crystal	symmetry	system	functional	result
NaNbWO$_6$	R3	spin polarisation off	r²SCAN	V/N 12.8 Å³ per atom
InTeI	Pmn2$_1$	-	r2SCAN+rVV10, averaged at 300 K	avg. m$_h$* 1.05 m_0